First-principles data

| Crystal | System | Functional | Remark | Result |
|---|---|---|---|---|
| α-quartz SiO2(0001) with 9.7 geminal silanols per nm² | etch step (*O)2Si(OH)2 + FNO(g) → (*O)2SiF(OH) + OH(NO)(g) (FNO replacing OH), 1.44 nm² cell | RPBE//r2SCAN+rVV10 | r2SCAN+rVV10 missed its lab check on barriers; a lower path may exist | barrier height measured from the adsorbed state 0.82 eV; ΔE$_{TS}$ (relative to the separated reactants) 0.91 eV; reverse barrier from the adsorbed products 1.15 eV; overall energy barrier, desorption included (largest energy rise from any state to any later state) 0.91 eV |
| InGaZnO$_{4}$ (amorphous, low density, 5.24 g/cm³) | O atom (bonded to 1 In, 1 Ga and 1 Zn; to 2 In, 1 Ga and 1 Zn without the defect; 3.65 Å from the defect) at an O vacancy holding two H (charge 0; as two H on metals; the missing O was bonded to 2 Ga and 1 Zn; nearest metals Ga at 1.9 Å, Zn at 2.1 Å, Ga at 2.2 Å, In at 3.4 Å and Ga at 3.7 Å) | r2SCAN meta-GGA | not checked against measurements; a learned potential made the glass; with the core hole its sign may differ | initial-state O 1s core-level binding energy shift relative to the O average in the defect-free film 0.35 eV; initial-state chemical shift of the O 1s XPS binding energy from the same atom's defect-free value -0.08 eV |
| Ru(0001), with a quarter layer of O in hcp hollows (2×2) | C atom (bonded to 3 H and N; C-N 1.46 Å; one of 4 alike) of intact adsorbed ZrCp(NMe2)3, coverage 0.99 per nm² | r2SCAN on r2SCAN+rVV10 geometries | - | ground-state QTAIM charge of C 0.39 e; final-state Bader charge of C, including the core-hole charge -0.77 e; screening electrons gained by the adsorbate with the core hole (Bader count, which overstates charge transfer) 0.50; range of initial-state C 1s core-level shifts among like atoms (max − min) 0.25 eV |
| unsupported 8-cation-layer (001) slab cleaved from ferroelectric o-HfO$_{2}$ (Pca21) | polar axis c, bare, faces named by its polarization as cut | r2SCAN+rVV10 | not checked against measurements; the film left that phase as it relaxed, and what it became depends on the search | average net cation charge from Bader analysis in cation layer 1, counted from the face with positive bound charge 2.58 e; average net cation charge from Bader analysis in cation layer 2, counted from the face with positive bound charge 2.65 e; average net cation charge from Bader analysis in cation layer 3, counted from the face with positive bound charge 2.65 e; average net cation charge from Bader analysis in cation layer 4, counted from the face with positive bound charge 2.65 e; average net cation charge from Bader analysis in cation layer 5, counted from the face with positive bound charge 2.65 e; average net cation charge from Bader analysis in cation layer 6, counted from the face with positive bound charge 2.65 e |